Formula	Symmetry	Functional	a-axis lattice constant [Å]	Unit-cell parameter c [Å]	Density ρ [g/cm³]	Average nearest-neighbor distance ⟨dNN⟩ [Å]	Average bond length from Co to its 8 closest atoms [Å]
Au₂CoGa₂	No. 156	DFT-r2SCAN	4.359	5.142	11.62	2.508	2.596